Computed values

Task: estimate the r2SCAN molecular dynamics result for the recoil ejection of MgF4 from the surface of initially bare MgO(100) surface with O replaced by 2 F (8.5 per nm²) (kick along the outward normal to the group MgF4 as a whole with ligands that it shared with its neighbours, which has 1 Mg-O and 6 F-Mg bonds to the surface and whose Mg is outermost, 1.41 nm² cell at 0 K) (remark: not checked against measurements).
Answer: estimated outward kinetic energy of the ejected MgF$_2$ after a recoil of 11.25 eV 0.31 eV, estimated outward kinetic energy of the ejected MgF$_2$ after a recoil of 11.66 eV 0.64 eV, estimated outward kinetic energy of the ejected MgF$_2$ after a recoil of 12.53 eV 0.91 eV, estimated outward kinetic energy of the ejected MgF$_2$ after a recoil of 20.89 eV 4.98 eV and estimated outward kinetic energy of the ejected MgF$_2$ after a recoil of 26.08 eV 6.40 eV